DFT results

## Ta4WGeB2 [I4/mcm]
r2SCAN meta-GGA results
computed E<sub>g</sub>^SOC: 0.00 eV